Simulation summary

1. Pt2SeTe3 (P-1, no. 2): r²SCAN (remark: doubtful: it includes the strain energy of another functional's geometry) relative energy vs. Cm ordering 0.001 meV atom⁻¹
2. SeTeZn2 (R3m, no. 160): GGA-PBEsol elastic tensor component C13 33.55 GPa, elastic tensor component C33 104.4 GPa, elastic tensor component C44 22.38 GPa, ν_VRH 0.302, speed of sound (longitudinal, polycrystalline) 4.037 km s⁻¹, polycrystalline transverse sound velocity 2.150 km s⁻¹
3. NbO6PbSr2 (P4/mmm, no. 123): LDA V/N 14.5 Å3/atom
4. TiMo7 (P2/m), +3.6% shear strain between [100] and [010]: GGA-PBE mean nearest-neighbour distance 2.705 angstrom, shortest Mo nearest-neighbour distance 2.701 angstrom, d_max from Mo to its first coordination shell 2.771 angstrom